Computed values

gaseous AsCl2(hmds) (name: (bis(trimethylsilyl)amino)dichloroarsine) was studied in G0W0@ωB97X-D3(BJ)//ωB97X-D3(BJ) (remark: not checked against measurements), where its negative of the energy of occupied level 18 relative to vacuum, counted from the highest, degenerate levels grouped equals 22.2 eV, its negative of the energy of occupied level 19 relative to vacuum, counted from the highest, degenerate levels grouped equals 23.1 eV, its negative of the energy of occupied level 20 relative to vacuum, counted from the highest, degenerate levels grouped equals 24.4 eV, its negative of the energy of occupied level 21 relative to vacuum, counted from the highest, degenerate levels grouped equals 24.9 eV and its negative of the energy of occupied level 22 relative to vacuum, counted from the highest, degenerate levels grouped equals 26.5 eV.
gaseous P(NEtMe)2(OH) (name: bis(ethylmethylamino)(hydroxy)phosphine) was studied in G0W0@ωB97X-D3(BJ)//ωB97X-D3(BJ) (remark: not checked against measurements), where its negative of the energy of occupied level 18 relative to vacuum, counted from the highest, degenerate levels grouped equals 20.7 eV, its negative of the energy of occupied level 19 relative to vacuum, counted from the highest, degenerate levels grouped equals 21.8 eV, its negative of the energy of occupied level 20 relative to vacuum, counted from the highest, degenerate levels grouped equals 22.4 eV, its negative of the energy of occupied level 21 relative to vacuum, counted from the highest, degenerate levels grouped equals 24.0 eV, its negative of the energy of occupied level 22 relative to vacuum, counted from the highest, degenerate levels grouped equals 27.9 eV and its negative of the energy of occupied level 23 relative to vacuum, counted from the highest, degenerate levels grouped equals 31.5 eV.